formula	symmetry	functional	remark	volume [Å³/atom]
NbAu2Co	P4/mmm	HSE06 hybrid DFT	doubtful: the cell isn't fully relaxed	17